DFT results

The reaction Ru(tmm)(CO)3 → Ru(tmm)(CO)2* + CO (Ru(tmm)(CO)3 = tricarbonyl(trimethylenemethane)ruthenium) at a full inhibitor layer of 1,2,4-triazole (bound by triazole + OH* → C2H2N3* + H2O; 3.4 per nm²), less one molecule per cell, on OH-terminated amorphous SiO2 (4.1 OH nm⁻²) (1.45 nm² cell) was studied in optB88-vdW//r²SCAN+rVV10 (remark: not checked against measurements; one patch of a glass that a learned potential made; the slab has a lower form), where its apparent activation energy relative to the separated reactants equals 1.05 eV, its barrier height measured from the adsorbed state equals 1.90 eV, its transition-state destabilization by the inhibitor (positive if raised), inhibited minus uninhibited surface at their respective best sites equals 0.34 eV, its reaction energy to the adsorbed products, relative to the separated reactants equals 0.73 eV and its reaction energy from the separated reactants to the separated products equals 1.09 eV.